compound & symmetry & theory & average volume per atom [Å^3/atom] \\
\hline
TiNbRh6In4 & Cmmm & PBEsol & 16.0 \\